DFT results

V_OH defect (one H inside an O vacancy) in amorphous InGaZnO<sub>4</sub>, mean over 6 sites with 1 In + 1 Ga + 1 Zn around the site
functional: HSE06 hybrid DFT
remark: a learned potential made the glass; not checked against measurements; in r2SCAN it would probably ionise first at some sites
smallest activation energy for an elementary H jump between metal cations, charge state +1: 2.06 eV